tetragonal Ti₄TaRh₃ (space group P4/mmm) by DFT-r2SCAN → volume per atom 15.4 Å³ per atom
orthorhombic FeNiPt (space group Amm2) by DFT-r2SCAN → relative change in magnetic moment per unit volumetric strain, (dM/M)/(dV/V) 0.46, bulk modulus (K) 212 GPa
cubic TaFe₄Ag (space group F4̄3m) by DFT-r2SCAN → magnetization 1.24 T, spin polarization ratio at the Fermi level -60 %
Zr5FeBi3 (space group P-62m) by DFT-r2SCAN → main component Vzz of the EFG tensor at Fe -0.90 ×10²¹ V/m², (Vxx − Vyy)/Vzz at the Fe site 0.00
cubic Rb₃ScCl₆ (space group Fm3̄m) by r²SCAN+rVV10 → mean Bader charge on rubidium atoms 0.89 e, mean Bader charge on scandium atoms 2.02 e, mean Bader charge on chlorine atoms -0.78 e
Ba3Sr2Ca4Mg3Si6O24 (space group P3) by DFT-r2SCAN → bandgap pressure coefficient αP 64.2 meV/GPa, calculated V(dE_g/dV) -7.20 eV, bulk modulus (K) 112 GPa
orthorhombic Cu₂VO₄(OH) (space group P2₁2₁2₁) by DFT-r2SCAN → nearest-neighbour O–H distance 0.97 Å, nearest-neighbour V–O distance 1.66 Å, nearest-neighbour Cu–O distance 1.87 Å
monoclinic MnSn₅Br₁₂ (space group C2/m) by r²SCAN+U+rVV10 shifted to the HSE06 gap → refractive index at 589 nm normal to the ab plane 2.35, refractive index n along [010] at λ = 589 nm 2.45, refractive index along the a axis at 589 nm 2.45
ZnMoN2 (space group P63mc) by DFT-r2SCAN → bandgap pressure coefficient αP 7.0 meV/GPa, calculated V(dE_g/dV) -1.77 eV, calculated volume deformation potential of the minimum direct band gap -3.34 eV, bulk modulus (K) 253 GPa
monoclinic Ba₃RhC₄ (space group C2/m) by DFT-r2SCAN → average Bader volume of Ba 27.1 Å^3, average Bader volume of Rh 25.4 Å^3, average Bader volume of C 16.9 Å^3
tetragonal Ca₂PdCu₃Sn₄ (space group P4̄m2) by DFT-r2SCAN → (ρλ)_max (worst transport axis) 22.4 ×10⁻¹⁶ Ω m²
monoclinic SrN₂Br₂ (space group C2/m) by r²SCAN+rVV10 → in-plane electron effective mass 1.5 m_e, conduction-band density-of-states effective mass 2.5 m_e, effective density of states for electrons at T = 300 K 9.7e+19 per cm³, CB1–CB2 separation 0.26 eV, effective mass (holes) 6.7 m_e, in-plane mh* 4.8 m_e